| crystal | case | theory | remark | Al 2p3/2 core-level shift with respect to the substrate line [eV] | initial-state component of the Al 2p3/2 binding energy shift with respect to the substrate line [eV] | core-hole screening contribution to the Al 2p3/2 BE shift relative to the substrate signal [eV] |
|---|---|---|---|---|---|---|
| a-Al2O3 with F coverage of 7.2 nm⁻² | surface Al atom (bonded to 3 O and F, and to Cl of the adsorbate; 1.4 Å below the adsorbate-free surface's top heavy atom) beside intact adsorbed BCl3, coverage 0.90 × 10¹⁴ cm⁻² | r2SCAN ΔSCF on r2SCAN+rVV10 geometries | its lab check passed, but had no case like this; one small patch, and a learned potential made the glass; the surface is metastable, as it has a lower form; partly dissociated, with a bond stretched by over 18%; at best metastable, as a reacted form is lower; a bond of the surface opens | 0.45 | 0.37 | 0.08 |